{"formula": "Hf2CSn MAX phase", "case": "Al dopant on a Sn site, substitution level 1/8", "xc": "r2SCAN meta-GGA", "substitutional energy [eV]": 0.0}
{"formula": "Sb2Se2Te", "sg": "R3m", "case": "Cl dopant on a Te site, doped at 1 in 7, biaxially strained by +2% in the (0001) plane", "xc": "PBE+D3(BJ)", "substitutional energy [eV]": -0.3}
{"formula": "cesium rubidium tin iodide CsRbSnI6", "sg": "F-43m", "case": "Hf dopant on a Sn site, substitution level 1/4", "xc": "DFT (PBEsol)", "substitutional energy [eV]": -3.0}
{"formula": "cesium platinum carbide Cs2PtC2", "sg": "P-3m1", "case": "Cu dopant on a Pt site, substitution level 1/6", "xc": "DFT (PBEsol)", "substitutional energy [eV]": 1.7}